Formula & Space group & Case & Theory & Remark & Result \\
\hline
VAuGa2 & #123 & - & PBEsol & - & volume 14.9 Å3/atom \\
MoAlB4 & #191 & -0.8% uniaxial strain parallel to [1-100] & HSE06 & - & lowest zone-centre optic mode frequency (negative when imaginary) 136.3 cm^-1 \\
Au2RuBr6 & #148 & - & r2SCAN+rVV10 & - & theoretical density 6.996 g/cm^3; average nearest-neighbor distance 2.555 Å; unit cell dimension a 6.833 Å; unit cell dimension c 17.16 Å; average nearest-neighbor distance at the 6-coordinate Au site 2.790 Å \\
NaLiIn2Se4 & #82 & - & HSE06 & - & computed electronic band gap 2.49 eV \\
LiSi2P3 & #44 & +1.5% [001]/[100] shear strain & r²SCAN & without LO-TO splitting & highest phonon wavenumber at q = 0 (without LO–TO splitting) 526 cm^-1 \\
In6AlP7 & #160 & - & PET-OMat-S (machine-learned potential) & - & heat of formation -0.27 eV/atom \\
TlSe-type InGaTe2 & - & - & r²SCAN & doubtful: the gap is so narrow that the bands may be crossed or inverted & computed electronic band gap 0.06 eV \\
Mg2CdZnO4 & #115 & - & PBEsol & - & heat of formation -1.94 eV/atom \\